Calculated properties

Task: estimate the r2SCAN meta-GGA result for Y<sub>8</sub>CoIn<sub>3</sub> [No. 186].
Answer: slope of ln(magnetic moment) vs. ln(volume) 2.51 and inverse volume compressibility 53.6 GPa

Task: estimate the r2SCAN meta-GGA result for CoNi<sub>3</sub>Al<sub>4</sub> [No. 123].
Answer: slope of ln(magnetic moment) vs. ln(volume) 3.39 and inverse volume compressibility 176 GPa